Computed values

Ca₂Sn (dicalcium stannide) (Pnma), (001) surface, 19.2 Å film by PBE => mean NN distance 3.224 Å, film thickness (nucleus to nucleus) 18.26 Å, minimum interatomic distance 3.104 Å
SrCu₂S₂(100) surface (I4/mmm), 11.2 Å film by LDA => VBM depth below vacuum 3.89 eV
ordered Ge₀.₅Si₀.₅O₂(001) surface (C2), 6.3 Å film by HSE06@PBE => calculated smallest valence-to-conduction band gap at the same k-point 4.755 eV
ordered Ga₀.₂₅Al₀.₇₅P₀.₂₅As₀.₇₅(010) surface (Cm), 4.0 Å film by HSE06@PBE => calculated band gap 2.61 eV
rutile vanadium dioxide(001) surface, 7.0 Å film by SevenNet-0 (machine-learned potential) => surface formation energy 1.22 J/m2
GaGeTe (R-3m) by PBE+D3(BJ) => atomic volume 27.6 Å³ per atom
MgGaN(100) surface (P4/nmm), 4.8 Å film by PBEsol => average DOS within approximately ±0.2 eV of the Fermi level 0.151 states/eV per atom
YCl (yttrium monochloride) (R3̄m), atomically thin sheet, 1 layer by r2SCAN+rVV10 => energy of cleavage 0.22 J/m2
O3-NaRhO₂ (R3̄m), neutral V_Na defect, 28-atom cell by PBE (remark: doubtful: the moment doesn't fit the electron count, so bands are partly filled on this k-mesh) => total spin moment per cell 0.828 Bohr magnetons, maximum local spin moment 0.086 Bohr magnetons
ZrSiO4, (110) film, about 9 Å thick, with S for the outermost O by PBEsol => calculated band gap 2.07 eV
δ′-niobium nitride (P6₃/mmc), neutral Nᵢ defect, 36-atom cell by LDA => average DOS within approximately ±0.4 eV of the Fermi level 0.207 states/eV per atom
Cd₂ZnS₃(112̄0) surface (P3m1), 8.1 Å film by PBE+D3(BJ) => electron affinity (EA) 4.18 eV
Ti₂ZrVGe₂Si₆ (C222) by PBE => average DOS within approximately ±0.4 eV of the Fermi level 0.347 states/eV per atom
tetragonal silicon disulfide(110) surface, 6.0 Å film by HSE06@PBE => electron affinity (EA) 4.16 eV
CaPd₂Si₂(100) surface (I4/mmm), 4.2 Å film by LDA (remark: doubtful: it includes the strain energy of another functional's geometry) => surface formation energy 1.52 J/m2
K₃P (potassium phosphide) (P6₃/mmc), (0001) surface, 15.2 Å film by HSE06@PBE => calculated smallest valence-to-conduction band gap at the same k-point 0.887 eV